At the DFT-PBEsol level, SrScAgSSe2 (Cmcm) shows a cell volume per atom of 22.1 Å³ per atom.
At the DFT (r2SCAN) level, TaMnNiRh5 intermetallic (Pmmm) shows a cell volume per atom of 13.8 Å³ per atom.
At the DFT-PBEsol level, In6PSb5 (Pmm2) shows a cell volume per atom of 33.0 Å³ per atom.
At the MACE-MPA-0 (machine-learned potential) level, Hf5TiZr2O2 (I4/mmm) shows a cell volume per atom of 17.7 Å³ per atom.
According to r²SCAN+SOC, La6AuIn2 (P-62m) has a cell volume per atom of 32.3 Å³ per atom.
According to hybrid DFT (HSE06), Cd2SnSe2S2 (P1) has a cell volume per atom of 27.7 Å³ per atom.
At the PET-OMat-S (machine-learned potential) level, PdCuSn intermetallic (P4/nmm) shows a cell volume per atom of 17.2 Å³ per atom.
According to hybrid DFT (HSE06), Au4In4Te3Se5 (P1) has a cell volume per atom of 31.9 Å³ per atom.
At the rev-vdW-DF2 level, Zr2Se3Te (Cc) shows a cell volume per atom of 27.5 Å³ per atom.
According to DFT (r2SCAN), Ru2Pt3 intermetallic (R-3m) has a cell volume per atom of 14.6 Å³ per atom.
At the DFT (r2SCAN) level, HfTiSi2 (hafnium titanium silicide) (C2) shows a cell volume per atom of 15.9 Å³ per atom.
At the DFT-PBEsol level, Y7Ni2TeSe (Imm2) shows a cell volume per atom of 24.5 Å³ per atom.